{"formula": "In8Rh4Co2SrBa", "sg": "P2/m, #10", "xc": "HSE06", "cell volume per atom [Å³/atom]": 21.6}
{"formula": "Ni2CoFe5", "sg": "I4/mmm, #139", "case": "+2% biaxial strain in the (001) plane", "xc": "MEAM (force field)", "cell volume per atom [Å³/atom]": 11.7}